First-principles data

GeSi4C4Sn [Cm] / r²SCAN / density of states within about 0.4 eV of the Fermi energy: 0.095 states/eV per atom
SrYPb6 [Fm-3m] / r²SCAN (remark: doubtful) / density of states within about 0.4 eV of the Fermi energy: 0.425 states/eV per atom
LiYbS2 [R-3m] / GGA-PBEsol / density of states within about 0.4 eV of the Fermi energy: 2.897 states/eV per atom
Pt2CuAl [P4/mmm], neutral Pt-on-Al antisite, calculated in a cell of 32 atoms / BEEF-vdW / density of states within about 0.4 eV of the Fermi energy: 0.324 states/eV per atom
AuHf [P4/nmm], neutral H interstitial, 32-atom cell / r²SCAN / density of states within about 0.4 eV of the Fermi energy: 0.427 states/eV per atom
NbMoSn4 [I4/mcm], Pb replacing Sn, substituted fraction x = 1/16 / SG4 / density of states within about 0.4 eV of the Fermi energy: 0.602 states/eV per atom
NiAg11Sn4 [Pmm2], In substituting for Sn (site 1 of 4), 1 in 8 / HSE06 / density of states within about 0.4 eV of the Fermi energy: 0.269 states/eV per atom
LaTi2Ir2 [I4/mmm], neutral Ti interstitial, calculated in a cell of 25 atoms / BEEF-vdW / density of states within about 0.4 eV of the Fermi energy: 0.850 states/eV per atom